Simulation summary

According to PBEsol, the (010) surface of MgZn2Se3 (space group Imm2) (6.1 Å film) has a γ_surf of 0.43 J/m².
At the PBE level, the (0001) surface of hexagonal close-packed Ru (6.4 Å thick layer) (remark: doubtful: it includes the strain energy of another functional's geometry) shows a γ_surf of 2.54 J/m².
According to PBEsol, the (110) surface of zinc blende MgO (6.5 Å thick layer) (remark: doubtful: it includes the strain energy of another functional's geometry) has a γ_surf of 1.37 J/m². As measured, MgO (Fm-3m) has a mean surface energy of 1 J/m² (298 K, in vacuum).
According to SevenNet-l3i5+D3(BJ) (machine-learned potential), the (110) surface of rutile TiO2 (space group P42/mnm) (13.0 Å film) has a γ_surf of 0.77 J/m². In the lab, TiO2 (rutile, P42/mnm) shows a mean surface energy of 2.2 J/m² (surface enthalpy).
According to LAK, the (100) surface of Ga2AlAs3 (space group I-4m2) (10.2 Å thick layer) (remark: doubtful: it includes the strain energy of another functional's geometry) has a γ_surf of 0.79 J/m².
At the PBE level, the (001) surface of W3GeSi5 (space group C2) (19.9 Å thick layer) (remark: doubtful: it includes the strain energy of another functional's geometry) shows a γ_surf of 1.92 J/m².
According to PBE, the (001) surface of anatase HfO2 (space group I41/amd) (13.2 Å thick layer) has a γ_surf of 1.22 J/m².
At the PET-MAD-S 1.6 (machine-learned potential) level, the (11-20) surface of Mg4CdSe5 (space group R3m) (8.5 Å thick layer) shows a γ_surf of 0.50 J/m².